First-principles data

single Co atom adsorbed on Cu(110) at a biaxial strain of −3% by r²SCAN+rVV10 -> distance to the nearest Cu atom (at the easiest hop's saddle) 2.35 Å, height above the clean surface's outermost atom (at the easiest hop's saddle) 0.94 Å, Bader charge (at the easiest hop's saddle) 0.15 e, magnitude of its Hirshfeld spin moment (at the easiest hop's saddle) 2.09 μB